Computed values

We ran DFT-r2SCAN on a Ga atom (bonded to 4 O; to 5 O without the defect; 2.27 Å from the defect) at an O vacancy (charge +2; the missing O was bonded to 4 Ga; nearest metals Ga at 2.1 Å, Ga at 2.3 Å, Ga at 2.4 Å, Ga at 2.7 Å and Ga at 3.1 Å) in indium gallium oxide (amorphous, 1 In per 5 Ga) (remark: not checked against measurements; a learned potential made the glass; includes a lasting rearrangement of the glass; without the cell's charged background, about 0.2 eV higher per unit of positive charge; with the core hole its sign may differ) and found that its ΔEB(Ga 1s, initial state) with respect to the pristine-film Ga average is 0.52 eV and its initial-state gallium 1s core-electron binding energy minus that of the same atom without the defect is 0.46 eV.